Computed values

When a Ga-on-Si substitution in zinc-blende Si0.5Ge0.5 (1 in 16) is calculated with DFT-PBE (remark: doubtful: the k-points may have missed a band edge, or a crossing of bands), the calculated widest gap near the Fermi level is 0.596 eV and the calculated gap between filled and empty levels is 0.000 eV. Experiment gives Si0.5Ge0.5 (alloy, amorphous) an optical gap of 1.45 eV (film, hydrogenated a-Si,Ge:H, about 50 at.% Ge, glow discharge, Tauc plot).